Calculated properties

Task: estimate the optB88-vdW result for Hf₂Nb₂B₃ [C2/m, monoclinic].
Answer: calculated band gap 0.00 eV

Task: estimate the PET-MAD-S 1.6+D3(BJ) (machine-learned potential) result for HgGa₄As₄Se [R3m, rhombohedral].
Answer: lowest ω_opt(Γ) (< 0 if imaginary) 23.61 cm-1

Q: What does MACE-MPA-0 (machine-learned potential) give for ordered KTa₀.₅Nb₀.₅O₃ [Imm2, orthorhombic]?
A: The ΔE_f is -2.71 eV per atom.

Task: estimate the hybrid DFT (HSE06) result for ordered In₂BiSe₀.₅S₀.₅ [I-4m2, tetragonal].
Answer: atomic volume 27.1 Å^3/atom

Task: estimate the r2SCAN+rVV10 result for 2H-WTe2 [P63/mmc] (at 2 GPa).
Answer: median photon energy of the optical transitions 3.628 eV

Task: estimate the DFT (PBEsol) result for ordered Mg₂Sn₀.₂₅Si₀.₇₅O₄ [Pm, monoclinic].
Answer: directional harmonic mean hole mass ⟨1/m_h*⟩⁻¹ 2.155 m_e and median photon energy of the optical transitions 10.93 eV

Task: estimate the TASK result for Ni₅GaSe₂ [I4/mmm, tetragonal] (-2% isotropic strain within the (001) plane).
Answer: average DOS within approximately ±0.2 eV of the Fermi level 0.468 states/eV per atom

Q: What does DFT (PBEsol) give for Pd₃In [Pm-3m, cubic] (+3.6% isotropic strain within the (110) plane)?
A: The atomic volume is 16.3 Å^3/atom.